Calculated properties

Within PBEsol, Ni3Sb (P63/mmc) is found to have a formation enthalpy of -0.17 eV atom⁻¹. In experiments on Ni3Sb (δ, Pmmn), the formation enthalpy is -75.3 kJ/mol.
Within PET-OMAD-S (machine-learned potential), trigonal Cu2Ag (P-3m1) is found to have an average volume per atom of 13.2 A^3/atom.